When CaS3 (Aea2) is calculated with HSE06, the calculated energy gap is 2.05 eV. We ran MS2 on YAl₂Ge₂ (P3̄m1) and found that its calculated energy gap is 0.00 eV. We ran PBEsol on KNaSnPbBr₆ (R3) and found that its calculated energy gap is 2.10 eV. When InAl2BP4 (R3m) is calculated with TPSSh, the calculated energy gap is 0.96 eV. When TaRhSn (F4̄3m) (+1.5% equibiaxial strain in (001)) is calculated with HSE06, the calculated energy gap is 1.48 eV. When CdZn₅O₆ (C222) is calculated with HSE06, the calculated energy gap is 2.03 eV. When TaNiCu (P6̄m2) is calculated with HSE06, the calculated energy gap is 0.00 eV. We ran r2SCAN+D3(BJ) on Li₂Ga₂Se₃Te (C2) (+2% equibiaxial strain in (010)) and found that its calculated energy gap is 2.43 eV. We ran rSCAN on ZrC₂ (P6/mmm) (at the lattice parameters of ZrB₂) and found that its calculated energy gap is 0.00 eV. We ran r2SCANh on Cu₂GeS₂Te (Imm2) (12 GPa) and found that its calculated energy gap is 1.07 eV. When BaAgAl₂ (R3̄m) is calculated with HSE12s, the calculated energy gap is 0.00 eV. We ran PBEsol on CsSnFBr2 (P21/m) (at 6 GPa) and found that its calculated energy gap is 2.78 eV.